First-principles data

- ZnO, 2D sheet, keeping the NiO lattice: DFT (PBEsol) E_vac − E_CBM 2.83 eV
- Cu2WS4, 2D sheet: HSEsol E_vac − E_CBM 3.94 eV
- ZrPtSSe3, 2D sheet: DFT (PBE) (remark: doubtful) E_vac − E_CBM 4.82 eV
- Sn2Ge2SeTe3, 2D sheet, strained +0.8% along both in-plane axes: r2SCAN+rVV10 (remark: doubtful) E_vac − E_CBM 3.68 eV
- WTe2, 2D sheet: DFT (LDA) E_vac − E_CBM 3.76 eV
- GeSe2, 2D sheet: DFT (r2SCAN) E_vac − E_CBM 5.72 eV
- Sb2Te3, 2D sheet: PBE0@PBE E_vac − E_CBM 3.59 eV
- Sn3PbS2Se2, 2D sheet, strained -1.5% along both in-plane axes: PBE0@PBE (remark: doubtful) E_vac − E_CBM 2.71 eV
- MoSeTe, 2D sheet: DFT (r2SCAN) (remark: doubtful) E_vac − E_CBM 4.40 eV
- In6TeS2Se3, 2D sheet, strained +2.4% along both in-plane axes: DFT (LDA) E_vac − E_CBM 5.01 eV
- Bi4S3Te3, 2D sheet, in-plane uniaxial ε = +2%, ⊥ shortest lattice translation: DFT (PBEsol) (remark: doubtful) E_vac − E_CBM 4.47 eV
- Sn2SSe, 2D sheet: AM05 E_vac − E_CBM 3.29 eV
- Bi2As2SeS3Te2, sheet: TPSS (remark: doubtful) E_vac − E_CBM 4.91 eV
- SnSb2Te4, 2D sheet: HSE06@PBE E_vac − E_CBM 4.13 eV
- SnPtS2Se2, 2D sheet, in-plane uniaxial ε = +2%, ⊥ shortest lattice translation: DFT (LDA) (remark: doubtful) E_vac − E_CBM 4.83 eV
- CdSnO2, sheet: DFT (PBE) (remark: doubtful) E_vac − E_CBM 2.01 eV